r2SCAN meta-GGA predicts that IrPt (R-3m) has a formation enthalpy of 0.03 eV per atom.
r2SCAN+rVV10 predicts that Ba2CuO2I2 (I4/mmm) has a formation enthalpy of -1.96 eV per atom.
r2SCAN+rVV10 predicts that Zn(HF)$_{2}$(AsF$_{6}$)$_{2}$ (P$\bar{1}$, triclinic) has a formation enthalpy of -2.22 eV per atom.
r2SCAN meta-GGA predicts that Rh$_{2}$TiIn (Fm$\bar{3}$m, cubic) has a formation enthalpy of -0.74 eV per atom.